According to r²SCAN+DMFT at 600 K with a fixed double counting, Ta2Fe3Ge (P63/mmc) (double counting: fixed, kelvin: 600) has a magnetic-ion share of the DMFT DOS at the gap edge where that share is smaller (0 if gapless or if a wide band sets the gap) of 0.00 %.
At the PBEsol+DMFT at 600 K with a fixed double counting level, the manganese germanide Mn5Ge3 (P63/mcm) shows a magnetic-ion share of the DMFT DOS at the gap edge where that share is smaller (0 if gapless or if a wide band sets the gap) of 0.00 % and a site-averaged persistent magnetic moment μ_Mn in DMFT of 2.73 μB.